Computed values

When HCOOH adsorbate on Ru(0001) with a preadsorbed chd density of 1.3 nm⁻² (1.59 nm² cell, chd: 1,3-cyclohexadiene) is calculated with r2SCAN+rVV10//rev-vdW-DF2 (remark: the same calculation in rev-vdW-DF2 missed its lab check on clean surfaces; the search may have missed a lower arrangement of the layer), the binding energy to the surface (negative if bound) is -0.95 eV. We ran HSE06 ΔSCF on r2SCAN+rVV10 geometries on a C atom (in a molecule with no bond to the surface; bonded to 3 F and C; one of 2 alike) of intact adsorbed hexafluoroacetylacetone (enol) on hydroxylated α-Al2O3(0001), with 15.3 bridging OH per nm² (coverage 0.73 per nm²) (remark: not checked against measurements; at best metastable, as a reacted form is lower; less sure, as electrons probably drifted into a level that the hole pulls down) and found that its core-level C 1s binding-energy shift relative to C bonded to 3 F and C in gaseous Hhfac, a mean over 2 such atoms is -1.16 eV.